DFT results

## Co6Rh in R-3
r²SCAN results
heat of formation: 0.01 eV atom⁻¹

## Cl6CuMoRb2 in P-3m1
r2SCAN+U results
heat of formation: -1.56 eV atom⁻¹

## BaPbF6 in R-3m
r²SCAN results
heat of formation: -2.95 eV atom⁻¹

## Cr2K2O5 in C2/m
r2SCAN+U results
heat of formation: -2.04 eV atom⁻¹

## Lu2S3 in Pnma
PBE results
heat of formation: -1.98 eV atom⁻¹

## F6NaNi2Rb in P4mm
r2SCAN+U results
heat of formation: -2.60 eV atom⁻¹

## Cl6Cs2CuIn in R-3m
r2SCAN+rVV10 results
heat of formation: -1.72 eV atom⁻¹

## Ba2CuTcO5 in Pmmm
r2SCAN+rVV10 results
heat of formation: -2.20 eV atom⁻¹

## As4Nb5Pd4 in I4/m
r²SCAN results
heat of formation: -0.57 eV atom⁻¹

## strontianite (SrCO3) in Pnma
r²SCAN results
heat of formation: -2.46 eV atom⁻¹
lab value: formation enthalpy -1220.1 kJ/mol (298 K)

## KSe4Sm in P4/nbm
PBE results
heat of formation: -1.17 eV atom⁻¹

## ordered Sn0.5Ge0.5S in Pmn21
r2SCAN+rVV10 results
heat of formation: -0.39 eV atom⁻¹

## BeCSc in P63/mmc
PBE results
heat of formation: -0.46 eV atom⁻¹

## Cl3H4PV in P63mc
r²SCAN results
heat of formation: -0.77 eV atom⁻¹

## BSiZr in P63/mmc
r²SCAN results
heat of formation: -0.56 eV atom⁻¹

## MgNb2S6Zr in Cm
r²SCAN results
heat of formation: -1.48 eV atom⁻¹

## HgO2Rb2 in I4/mmm
r2SCAN+rVV10 results
heat of formation: -1.19 eV atom⁻¹

## F3HgTl in Pnma, spin-paired calculation
r2SCAN+rVV10 results
heat of formation: -1.75 eV atom⁻¹

## Hf2Ir5Pd in P4/mmm
r²SCAN results
heat of formation: -0.82 eV atom⁻¹

## La2MnAl in Fm-3m
r²SCAN results
heat of formation: -0.13 eV atom⁻¹

## Br6Rb2Si in Fm-3m
r2SCAN+rVV10 results
heat of formation: -1.35 eV atom⁻¹

## Cd3LiRbS4 in Cm
r²SCAN results
heat of formation: -1.04 eV atom⁻¹

## KP2SbSe6 in P21
r2SCAN+rVV10 results
heat of formation: -0.44 eV atom⁻¹

## BaCaLi in P63/mmc
r²SCAN results
heat of formation: 0.08 eV atom⁻¹